Crystal  Symmetry  Case  Theory  Lowest Γ-point phonon frequency excluding acoustic modes (imaginary reported as negative) [cm-1]
EuGe2-type CaSi2  #164  biaxially strained by -0.75% in the (11-20) plane  DFT-PBEsol  188.8
tetragonal HfNbCN  #123  biaxially strained by +1.5% in the (001) plane  SevenNet-0 (machine-learned potential)  83.39
Nowotny–Juza LiZnN  -  -  DFT-PBEsol  340.6
tetragonal Sr2HfSnO6  #87  -  MACE-MPA-0+D3(BJ) (machine-learned potential)  -74.30
cubic Cd4TeSe3  #215  -  PBEsol+D3  29.88
Sr2MnCoO6  P4/mmm  -  SevenNet-l3i5 (machine-learned potential)  -157.4
InZn4As3  P4/mmm  -  PET-OMAD-S (machine-learned potential)  12.05
K2SbNbO6  Fm-3m  -  MACE-MPA-0 (machine-learned potential)  138.3
trigonal MgGeN2  #156  -  LAK  172.0
orthorhombic TiNbS4  #65  -  MACE-MPA-0 (machine-learned potential)  49.64
rhombohedral Ge3Si  #166  biaxially strained by +1% in the (0001) plane  PET-MAD-S 1.6 (machine-learned potential)  53.38
LiScS2  R-3m  -2% biaxial strain in the (0001) plane  PBE+D3(BJ)-ATM  206.9
hcp Cu  P63/mmc  -  GFN1-xTB (tight binding)  63.91
orthorhombic Hg2BeSTe2  #44  -  DFT-PBEsol  12.43
cubic NiSi2  #225  uniaxially strained by +3.6% along [001]  DFT-PBE  279.3
monoclinic LuScTa2O8  #3  -  SevenNet-l3i5 (machine-learned potential)  97.78